Calculated properties

formula  case  functional  remark  binding energy per atom against free atoms (positive if bound) [eV]
5-atom Sn cluster on H-passivated Si(111) with one H per surface Si atom  putative global minimum, unreacted with the surface  GGA-PBEsol  the same calculation in r2SCAN+rVV10 missed its lab check; rests on an intact structure that is metastable against reacting with the surface; the program warned about an electronic state  2.77